r²SCAN ΔSCF on r²SCAN+rVV10 geometries predicts that a Mo atom (bonded to 5 Cl) of intact adsorbed MoCl5 on bare Si(100) slab with p(2×2) dimer buckling (adsorbed at an areal density of 0.85/nm²) (remark: its lab check passed, but had no case like this; may be in another magnetic state; its calibration, in a metal, may not carry over; at best metastable, as a reacted form is lower; less sure, as electrons probably drifted into a level that the hole pulls down; about the mean of a spin-split line; less sure for a transition metal in a compound) has a core-level Mo 3d5/2 binding energy (from the vacuum level of the adsorbate-free surface, calibrated to one measured line) of 233.97 eV.